{"formula": "CuPtTaO₆", "sg": "P4₂nm, tetragonal", "xc": "r²SCAN+U", "E_f [eV atom⁻¹]": -1.59}
{"formula": "FeCo₄Ir", "sg": "P4/mmm, tetragonal", "xc": "DFT (r2SCAN)", "width of the hyperbolic frequency range [eV]": 0.00, "absorptive part ε2 of the interband dielectric function averaged from 800 to 2500 nm": 42}